Computed values

Compound & Space group & Case & Method & Remark & Result \\
\hline
elementary step H$_{2}$O* → OH* + H* on the Ru(10-15) surface precovered by 2.4 Me-amd nm⁻² & - & 1.69 nm² cell, Me-amd: N,N'-dimethylacetamidinate & r2SCAN+rVV10//rev-vdW-DF2 & the same calculation in rev-vdW-DF2 missed its lab check on clean surfaces' barriers; the clean surface's cell may differ in width & ΔE$_{a}$,app (covered − clean), with gas-phase reference states 0.38 eV \\
alpha-Al2O3 & R-3c & F on O's site next to Mg on Al's site, charge +1, spin 1/2, about C1 symmetry, nucleus: O with 4 Al at 1.86 to 2.01 Å, 2.62 Å from the atom with the most spin & HSE06 hybrid DFT & HSE06, which gave the structure, may spread the hole too far & oxygen-17 hyperfine interaction tensor eigenvalue closest to zero 4.53 MHz; intermediate-magnitude principal value of the ¹⁷O hyperfine tensor 4.59 MHz; principal component of A(¹⁷O) with the largest absolute value -13.4 MHz; core correction A$_{1c}$ to the ¹⁷O Fermi-contact hyperfine coupling 4.69 MHz \\
bare rutile SnO2(110) & - & ordered monolayer of the phosphonic acid C12H11O3P (R-PO(OH)2 → RPO3H* + H*, R = biphenyl-4-yl, H* on a surface anion), 3.11 molecules per nm², 2 per cell & optB88-vdW on rev-vdW-DF2 geometries & this kind of calculation missed its lab check; sensitive to the slab's thickness; such changes were mostly too negative; a proton has passed between the heads, so the equation gives their average form & surface-dipole contribution to the work function change on coating (vacuum-level step, no band bending) -1.86 eV \\
aqueous Si-O scission with H$_{3}$PO$_{4}$ as the etching species (SiF$_{3}$-OSi(OH)$_{3}$ cluster for SiO$_{2}$) & - & 6 further explicit waters, etchant at 1 mol/L, associative path & ωB97M-V/SMD//B3LYP-D4 & this method missed its lab check; no saddle was found, so a constrained structure stands in for it & electronic energy of the first saddle point (Si–O bond formation) measured from the separated reactants -42.1 kJ mol⁻¹ \\
GaAs (gallium monoarsenide) & - & Ru-for-Ga substitution ($\mathrm{Ru_{Ga}}$), in its lowest form at each charge & HSE06 hybrid DFT & the spin is unsure & defect level E(0/-1) − E$_{v}$, hydrostatic strain with ΔV/V₀ = -1.5% 1.069 eV; defect level E(0/-1) − E$_{v}$, hydrostatic strain with ΔV/V₀ = +1.5% 1.041 eV; ε(0/-1) − E$_{VBM}$ at -2% (001) biaxial strain, lowest-energy orientation 1.031 eV; ε(0/-1) − E$_{VBM}$ at +2% (001) biaxial strain, lowest-energy orientation 0.828 eV; (0/-1) charge transition level above the VBM at -1% strain under uniaxial stress along [110], most favorable defect orientation 0.982 eV; (0/-1) charge transition level above the VBM at +1% strain under uniaxial stress along [110], most favorable defect orientation 1.043 eV \\
the gas-phase oxidative addition IrCl(CO)3 + CH4 → IrH(CH3)Cl(CO)3 & - & - & CCSD(T)//ωB97X-D3(BJ) & the same calculation in ωB97M-V missed its lab check on transition metals' reaction enthalpies & reaction enthalpy ΔH$_{r}$ (298 K) 42.1 kJ mol⁻¹ \\
outward diffusive transport of N at the mixed Si–Ti termination of TiSi(210) & - & axes b < c < a, the most weakly bound atom of an adsorbed layer of 5.1 N atoms/nm² (5 per cell), with the others left on the surface, from its most stable site 2.15 to 4.3 Å deep to that up to 2.15 Å deep & rev-vdW-DF2 & not checked against measurements & zero-point-exclusive overall barrier height 1.10 eV; ZPE correction to E$_{a}$ 0 eV; frequency prefactor evaluated at 300 °C 4.9e+12 s⁻¹ \\
amorphous In-Ga-Zn oxide (In:Ga:Zn = 1:1:4) & - & Zn atom (bonded to 4 O at 1.91 to 2.05 Å), defect-free, quenched sample 5 & LAK on r2SCAN geometries & such values missed their lab check; a learned potential made the glass & ⁶⁷Zn quadrupole coupling C_Q (eQV_zz/h) -17.1 MHz \\
gas-phase dissociative ionization e⁻ + IrCp(vtms)(CO) → Ir(vtms)(CO) + Cp⁺ + 2 e⁻ & - & vtms: vinyltrimethylsilane & B2GP-PLYP-D3(BJ)//ωB97X-D3(BJ) & not checked against measurements & thermochemical reaction threshold ΔE(0 K) 12.52 eV \\
gas-phase dissociation Pd(OH)(Me-amd) → Pd(Me-amd) + OH & - & Me-amd: N,N'-dimethylacetamidinato & B2GP-PLYP-D3(BJ)//ωB97X-D3(BJ) & not checked against measurements & bond dissociation energy at 0 K 3.05 eV \\
gaseous TePh2 & - & name: diphenyltellurium & ωB97X-D3(BJ) & - & distance from the tellurium centre to a ligand carbon atom 2.097 Å; carbon–tellurium–carbon angle 95 deg \\
solid Os(cod)(C6H4F2) (C6H4F2 has SMILES Fc1ccc(F)cc1) & - & molecular crystal, space group P212121, 4 formula units per primitive cell, hypothetical packing copied from the Ru analogue & r2SCAN+rVV10//rev-vdW-DF2 & the same calculation in rev-vdW-DF2 missed its lab check on differences between like compounds & magnitude of the static lattice energy (vibrations neglected) 115.0 kJ mol⁻¹; heat of sublimation at 298 K (approximated as static energy − 2RT) 110.1 kJ mol⁻¹ \\
hydroxyl-covered wurtzite-type ZnO(0001) bearing 5.6 bridge-bonded OH groups per square nanometer & - & N atom (in C4H13N2Si; bonded to 2 C and Si; one of 2 alike) of the adsorbed product of the step O-H* + SiH(NMe2)3 → O-SiH(NMe2)2* + HNMe2, coverage 0.92 per nm² & HSE06 ΔSCF on r2SCAN+rVV10 geometries & its lab check passed, but had no case like this; the slab has an unscreened polarization field; the slab's own field lowers the top's lines by roughly 0.2 eV against the substrate's; the product may have lower forms & N 1s core-level binding energy (CLBE, from the surface's pre-adsorption vacuum level, aligned to one measured peak) 402.36 eV \\
intermediate along the hydrolytic pathway breaking the In-Sb bond of In(OH)$_{2}$(H$_{2}$O)-SbH$_{2}$ (cluster model for InSb) by water in aqueous medium & - & 3 further explicit waters, in pure water, hydrolysis; at this point: with the bond broken and no new group other than water on the metal & B3LYP-D4/C-PCM & - & In–Sb distance to the leaving group 4.705 Å \\
monoclinic hafnium dioxide & P2$_{1}$/c & Si–W defect pair ($\mathrm{Si_{Hf}}$–$\mathrm{W_{Hf}}$), charge 0, spin 1, about C1 symmetry, nucleus: O with 1 W at 2.05 Å and 2 Hf at 2.07 to 2.13 Å, 2.05 Å from the atom with the most spin & DD-PBE0 on HSE06 geometries & - & ¹⁷O Fermi contact term 2.28 MHz; ¹⁷O anisotropic hfi parameter (A∥ − a)/2 2.16 MHz; C$_{Q}$(¹⁷O) -2.85 MHz; spin density integrated over the atom's Voronoi cell 0.059 electrons \\
rutile GeO2 & P42/mnm & Tc on Ge's site, charge -1, spin 1, about D2h symmetry, nucleus: Ge with 6 O at 1.85 to 1.93 Å, 3.42 Å from the atom with the most spin, mean of 4 alike & PBEsol on HSE06 geometries & - & nuclear quadrupole coupling constant C$_{Q}$ of ⁷³Ge 10.8 MHz; spin density integrated over the atom's Voronoi cell -0.005 electrons \\
clean monoclinic ZrO$_{2}$(-111) surface & - & band of the symmetric C-H stretch of CH3 bonded to Si (3 modes per cell) at the reacting site after the step SiMe3(NMe2) → SiMe3* + NMe2*, 1.3 nm² cell & DFT (PBEsol) & not checked against measurements; the product may have lower forms & integrated IR absorption intensity per cell, polarised along the surface normal 1.6 km/mol \\
Ta4N5 & I4/m & Nb on Ta's site & optB86b-vdW on r2SCAN geometries & not checked against measurements & solution energy of Nb relative to bulk Nb and bulk Ta 0.03 eV \\
6-cation-layer (10-11) free-standing slab of La$_{2}$O$_{3}$ in the hexagonal P-3m1 phase & - & indexed on a 3.9 × 3.9 × 6.1 Å cell, 2×1 cell, with 3 H2O taken up on each face per 55 Å² cell & r2SCAN on r2SCAN+rVV10 geometries & the same calculation in r2SCAN+rVV10 missed its lab check & surface formation energy (mean of both faces, relative to the crystal and free H2O at 0 K) -0.41 J/m^2; ΔE per adsorbed H$_{2}$O with respect to the clean film (negative when adsorption is favored) -1.942 eV \\
clean Si(111)-(2×2) adatom reconstruction & - & reaction SiF4(g) → SiF3* + F* (dissociative adsorption; SiF3 goes to the Si rest atom and F to the Si adatom) at an adatom and the nearest rest atom (bare Si and bare Si), 1.54 nm² cell & transition-state theory on r2SCAN+rVV10 & this method missed its lab check on barriers & log10 of the reaction rate per free site (s⁻¹) from the gas phase at 1 Torr and 400 °C 1.7; log10 of the reaction rate per free site (s⁻¹) from the gas phase at 1 Torr and 600 °C 1.9; log10 of the reaction rate per free site (s⁻¹) from the gas phase at 1 Torr and 800 °C 2.0; log10 of the reaction rate per free site (s⁻¹) from the gas phase at 1 Torr and 1000 °C 2.1; decadic logarithm of the unimolecular rate constant (s⁻¹) for reaction of the adsorbed complex at 400 °C 9.7; decadic logarithm of the unimolecular rate constant (s⁻¹) for reaction of the adsorbed complex at 600 °C 10.1 \\
GaP (space group F-43m) doped with 3.9×10²⁰ cm⁻³ Mg occupying 1.56% of the Ga sublattice & - & periodic array of neutral dopants, at the undoped r2SCAN lattice, no spin-orbit coupling & r2SCAN meta-GGA & not checked against measurements & energy separation of the L valley from the lowest conduction band minimum in the undoped crystal 0.184 eV; dopant-induced change in the L-valley offset from the conduction band edge -0.001 eV; undoped-host Γ-valley offset E$_{Γ}$ − E$_{c}$ 0.486 eV; shift of the Γ-point conduction band valley relative to E$_{C}$ after doping -0.006 eV \\
TaC (tantalum(IV) carbide) & Fm-3m & vacancy-mediated migration of Os, on C's site, paired with a vacancy of C, rich limits set by the pure elements or spontaneous vacancies, ignoring other compounds & PBEsol on r2SCAN geometries & the same calculation in r2SCAN missed its lab check; diffusion in real samples may be far faster & Ta-rich activation energy for diffusion via equilibrium vacancies 2.51 eV; C-rich activation energy for diffusion via equilibrium vacancies 2.94 eV \\
Si0.5Ge0.5(100)-(2×1), with one Cl on each dimer atom & - & Si atom (in H8NSi3; bonded to 2 H and N, and to Cl of the surface) of reacted trisilylamine (split into ClH8NSi3 (with Cl from the slab, with no bond to the surface) and H (on Ge)), coverage 0.82 per nm² & HSE06 ΔSCF on r2SCAN+rVV10 geometries & not checked against measurements; one random arrangement of the alloy; other products may be lower & chemical shift of the silicon 2p3/2 binding energy relative to silicon bound to 3 H and N in SiH$_{3}$(NSi$_{2}$H$_{6}$) vapour 0.07 eV \\
interstitial O near the interface of HfO$_{2}$/SiO$_{2}$ on Si(001) & - & 0.8 Å into the Si from interface 1, the upper (001) face of Si against SiO2, bonded to 2 Si at charge 0, bonded to 2 Si at charge -2, Fermi level at the VBM of Si, against O2 molecules & HSE06 hybrid DFT & one site in one model; not converged with the cell's size; its depth differs with its charge; not checked against measurements & formation energy of the defect with charge q = -1 1.72 eV \\